Calculated properties

C19H16F4O (space group P-1) | r2SCAN+rVV10 | field gradient Vzz (O): 17.9 ×10²¹ V/m² | field gradient's asymmetry (O): 0.56 | quadrupole coupling size (O): 11.1 MHz | highest NQR line (O): 3.14 MHz
Ag₄In₂Al (space group Cm) | r²SCAN | field gradient Vzz (Al): -1.85 ×10²¹ V/m² | field gradient's asymmetry (Al): 0.06 | quadrupole coupling size (Al): 6.56 MHz | highest NQR line (Al): 1.97 MHz
Ca₂NiAu (space group Amm2) | r²SCAN | field gradient Vzz (Ni): 1.44 ×10²¹ V/m² | field gradient's asymmetry (Ni): 0.29 | quadrupole coupling size (Ni): 5.63 MHz | highest NQR line (Ni): 2.85 MHz
YMgCo₂Ge₂ (space group P3̄m1) | r²SCAN | field gradient Vzz (Y): -2.36 ×10²¹ V/m² | field gradient's asymmetry (Y): 0.00 | field gradient Vzz (Mg): 1.26 ×10²¹ V/m² | field gradient's asymmetry (Mg): 0.00 | quadrupole coupling size (Mg): 6.08 MHz | highest NQR line (Mg): 1.82 MHz
PdGeTe₃ (space group C2/m) | r2SCAN+rVV10 | field gradient Vzz (Ge): -1.09 ×10²¹ V/m² | field gradient's asymmetry (Ge): 0.03 | quadrupole coupling size (Ge): 5.17 MHz | highest NQR line (Ge): 0.862 MHz
Sr3Ta2O2N4 (space group I4/mmm) | r²SCAN | field gradient Vzz (Ta): 54.6 ×10²¹ V/m² | field gradient's asymmetry (Ta): 0.00 | quadrupole coupling size (Ta): 4188 MHz | highest NQR line (Ta): 898 MHz | field gradient Vzz (O): 0.45 ×10²¹ V/m² | field gradient's asymmetry (O): 0.00
C₅H₄NO₃PSn (space group P2₁/c) | r2SCAN+rVV10 | field gradient Vzz (N): -8.04 ×10²¹ V/m² | field gradient's asymmetry (N): 0.29 | quadrupole coupling size (N): 3.98 MHz | highest NQR line (N): 3.27 MHz | field gradient Vzz (Sn): -23.8 ×10²¹ V/m² | field gradient's asymmetry (Sn): 0.08
ZrTiCu₂Ge₄ (space group P4mm) | r²SCAN | field gradient Vzz (Zr): 1.32 ×10²¹ V/m² | field gradient's asymmetry (Zr): 0.00 | quadrupole coupling size (Zr): 5.62 MHz | highest NQR line (Zr): 1.69 MHz | field gradient Vzz (Ti): -1.34 ×10²¹ V/m² | field gradient's asymmetry (Ti): 0.00
TiV₂Pt (space group Ama2) | r²SCAN | field gradient Vzz (Ti): 2.80 ×10²¹ V/m² | field gradient's asymmetry (Ti): 0.22 | quadrupole coupling size (Ti): 16.7 MHz | highest NQR line (Ti): 3.56 MHz
PtCuZn2 (space group P4/mmm) | r²SCAN | field gradient Vzz (Cu): 4.28 ×10²¹ V/m² | field gradient's asymmetry (Cu): 0.00 | quadrupole coupling size (Cu): 22.8 MHz | highest NQR line (Cu): 11.4 MHz | field gradient Vzz (Zn): 4.04 ×10²¹ V/m² | field gradient's asymmetry (Zn): 0.30
Ti₅Os₄Be (space group P4/mmm) | r²SCAN | field gradient Vzz (Be): 0.10 ×10²¹ V/m² | field gradient's asymmetry (Be): 0.00 | quadrupole coupling size (Be): 0.126 MHz | highest NQR line (Be): 0.063 MHz
Fr₂CrH₄F₁₀ (space group P2₁/c) | r2SCAN+U | field gradient Vzz (Fr): 9.66 ×10²¹ V/m² | field gradient's asymmetry (Fr): 0.43 | field gradient Vzz (Cr): -10.2 ×10²¹ V/m² | field gradient's asymmetry (Cr): 0.34 | quadrupole coupling size (Cr): 37.0 MHz | highest NQR line (Cr): 18.8 MHz